Calculated properties

formation of surface-bound Al(Me-amd) and N(CH3)2 species from adsorbed Al(N(CH3)2)(Me-amd) on the Al/Ru-terminated RuAl(110) facet, Me-amd: N,N'-dimethylacetamidinate
functional: r2SCAN+rVV10//rev-vdW-DF2
remark: this method puts whole depositions too far uphill; the slab's lower magnetic state isn't used
surface reaction energy ΔE, each adsorbate in its own cell: 0.49 eV

Co(0001) clean surface, reaction SiH3* → SiH2* + H* (further dissociation; following SiH4 → SiH3* + H*; the grafted Si is bonded to three Co of the surface), periodic surface cell, 0.84 nm²
functional: rev-vdW-DF2//r2SCAN+rVV10
remark: not checked against measurements
reaction energy (negative = exothermic): -0.13 eV
ΔEr to the product at the lowest-energy site found: -0.18 eV

a-GeO2, reaction Ge-O + CH3OH → Ge-OCH3 + H-O of one molecule with one Ge-O bond, 3-bond average, typical sites
functional: r2SCAN on r2SCAN+rVV10 geometries
remark: the same calculation in r2SCAN+rVV10 missed its lab check on reaction energies; a learned potential made the glass; at some sites the attacked bond doesn't fully break
ΔEr with respect to the isolated gas molecule and the empty glass host (exothermic if < 0): 0.65 eV

CHOH* → HCO* + H* on Si-terminated ZrSi2(021) (c < a < b)
functional: r2SCAN+rVV10//rev-vdW-DF2
remark: not checked against measurements
surface reaction energy ΔE, each adsorbate in its own cell: -0.71 eV